Task: estimate the r2SCAN meta-GGA result for V_Si (q = 0) (site 1 of 5) in ordered TiSi₀.₈₇₅Ge₀.₁₂₅ (P2/m) (32-atom cell).
Answer: DOS within ~0.4 eV of EF 0.613 states/eV per atom

Q: What does DFT (PBEsol) give for V_Mg (q = 0) (site 1 of 7) in LiMg₁₄Zr (Amm2) (32-atom cell)?
A: The DOS within ~0.4 eV of EF is 0.496 states/eV per atom.

Task: estimate the DFT (PBEsol) result for V_Sn (q = 0) (site 1 of 3) in ordered Sn₀.₃₁₂₅Ge₀.₆₈₇₅ (Pmm2) (32-atom cell).
Answer: DOS within ~0.4 eV of EF 0.228 states/eV per atom

Task: estimate the r2SCAN meta-GGA result for Sn substituting for Bi in Au2Bi (Fd-3m) (1 in 8) (remark: doubtful).
Answer: DOS within ~0.4 eV of EF 0.225 states/eV per atom

Q: What does DFT (PBEsol) give for O_C (next to 5 Hf and 1 Nb) in Hf₄NbC₅ (I4/mmm) (20% O)?
A: The DOS within ~0.4 eV of EF is 0.249 states/eV per atom.

Q: What does optB88-vdW give for As_Pb (next to 1 C) in a sheet of Pb₃Si₂C₃ (16.7% As)?
A: The DOS within ~0.4 eV of EF is 0.192 states/eV per atom.

Task: estimate the DFT (PBEsol) result for Cᵢ (q = 0) in hcp Au (P6₃/mmc) (36-atom cell) (remark: doubtful).
Answer: DOS within ~0.4 eV of EF 0.248 states/eV per atom

Q: What does r2SCAN meta-GGA give for Nb₃Se₂S₄ (P1) (remark: doubtful)?
A: The DOS within ~0.4 eV of EF is 0.668 states/eV per atom.

Task: estimate the DFT (PBE) result for CuCo2BiO4 (P-1) (remark: doubtful).
Answer: DOS within ~0.4 eV of EF 0.331 states/eV per atom

Task: estimate the optB88-vdW result for HfZrSeTe3 (P3m1).
Answer: DOS within ~0.4 eV of EF 0.267 states/eV per atom

Q: What does DFT-LDA give for a free-standing 2D crystal of IrRhAs₂I₂?
A: The DOS within ~0.4 eV of EF is 0.584 states/eV per atom.

Task: estimate the revTPSS result for Ti₃TaSi₄ (Pmmm).
Answer: DOS within ~0.4 eV of EF 0.565 states/eV per atom

Q: What does DFT (PBEsol) give for VNbSe₅ (P2/m)?
A: The DOS within ~0.4 eV of EF is 0.535 states/eV per atom.

Task: estimate the DFT-LDA result for Nb_W (next to 2 Mo and 6 W) in ordered W₀.₆Mo₀.₄ (Fmmm) (4.76% Nb).
Answer: DOS within ~0.4 eV of EF 0.550 states/eV per atom

Task: estimate the optB88-vdW result for a neutral W-on-S antisite (site 5 of 6) in TaWMoS6 (Cm) (27-atom cell).
Answer: DOS within ~0.4 eV of EF 0.203 states/eV per atom

Q: What does DFT (PBEsol) give for Pd_Al (q = 0) in B2 AlPd (Pm3̄m) (32-atom cell)?
A: The DOS within ~0.4 eV of EF is 0.321 states/eV per atom.